Simulation summary

Crystal, Case, Functional, Remark, Result
B_C + H near the SiO₂/4H-SiC interface on the (112̄0) face, "interface 1, depth 2.2 Å on the 4H-SiC side", HSE06, one site in one model; this method missed its lab check, "Fermi contact coupling of 11B at the atom carrying the most spin, charge state +1 19.4 MHz"
boron replacing a dangling-bond silicon atom back-bonded to three silicon atoms close to the Si(001)–Si₂N₂O interface, "depth in Si = 1.0 Å, relative to interface 2", HSE06, one site in one model; this method missed its lab check, "Fermi contact coupling of 11B at the atom carrying the most spin, charge state -1 58.9 MHz"